r2SCAN on HSE06 geometries run on wurtzite AlN, V_N-Ca_Al complex, charge -1, spin 1/2, about C1 symmetry, nucleus: N with 4 Al at 1.91 to 1.92 Å and 1 Ca at 2.95 Å, 1.92 Å from the atom with the most spin (remark: in a test radical the isotropic part was over 25% off the all-electron value) finished: ¹⁴N Fermi contact hyperfine constant = 26.2 MHz, ¹⁴N dipolar HFCC A_dip (A∥ = A_iso + 2A_dip) = 2.13 MHz
PBEsol on HSE06 geometries run on wurtzite GaN [P6₃mc], Zn_Ga-Li_Ga complex, charge -1, spin 1, about Cs symmetry, nucleus: N with 2 Ga at 1.92 Å, 1 Zn at 2.00 Å and 1 Li at 2.19 Å, 3.56 Å from the atom with the most spin finished: ¹⁴N Fermi contact hyperfine constant = 8.53 MHz, ¹⁴N dipolar HFCC A_dip (A∥ = A_iso + 2A_dip) = 11.6 MHz, ¹⁴N nuclear quadrupole coupling constant = 2.31 MHz, site spin magnetisation (Voronoi-cell integration) = 0.581 electrons
DD-PBE0 on HSE06 geometries run on β-Si3N4 [P63/m], C on Si's site next to Hf on Si's site, charge -1, spin 1/2, about Cs symmetry, nucleus: N with 1 C at 1.38 Å, 1 Si at 1.69 Å and 1 Hf at 2.03 Å, 1.38 Å from the atom with the most spin finished: ¹⁴N Fermi contact hyperfine constant = -5.44 MHz, ¹⁴N dipolar HFCC A_dip (A∥ = A_iso + 2A_dip) = 1.66 MHz, ¹⁴N nuclear quadrupole coupling constant = 3.21 MHz, site spin magnetisation (Voronoi-cell integration) = 0.025 electrons
PBEsol on HSE06 geometries run on h-BN [P6₃/mmc], V_B-N_B complex, at the measured lattice, charge +1, spin 1, about C2v symmetry, nucleus: N with 2 N at 1.36 to 1.39 Å, part of the defect and with the most spin, mean of 2 alike finished: ¹⁴N Fermi contact hyperfine constant = 9.65 MHz, ¹⁴N dipolar HFCC A_dip (A∥ = A_iso + 2A_dip) = 15.5 MHz, ¹⁴N nuclear quadrupole coupling constant = 4.36 MHz, site spin magnetisation (Voronoi-cell integration) = 0.534 electrons